Calculated properties

| formula | symmetry | functional | result |
|---|---|---|---|
| CeHS | P63/mmc | r2SCAN meta-GGA | effective mass of electrons 0.56 mₑ |
| Pd7Cu4Ga | P-3m1 | r2SCAN meta-GGA | worst-axis resistivity scaling figure of merit ρ0 × λ 14.8 ×10⁻¹⁶ Ω m² |
| Rb5CuO2Te | P4/mmm | r2SCAN+rVV10 | average Rb Bader charge 0.77 e; average Cu Bader charge 0.29 e; average O Bader charge -1.33 e; average Te Bader charge -1.48 e |
| YPdCu2Ga4 | R-3m | r2SCAN meta-GGA | nearest-neighbour bond length d(Cu–Ga) 2.49 Å; nearest-neighbour bond length d(Pd–Ga) 2.64 Å; nearest-neighbour bond length d(Y–Ga) 2.98 Å |